CsCl-type RuSi (Pm-3m), (001) plane strained biaxially by +1%
functional: GGA-PBEsol
remark: without LO-TO splitting
highest phonon wavenumber at q = 0 (without LO–TO splitting): 229 cm-1

orthorhombic Fe3Co4PtPd4 (Pmm2)
functional: EAM (force field)
remark: without LO-TO splitting
highest phonon wavenumber at q = 0 (without LO–TO splitting): 261 cm-1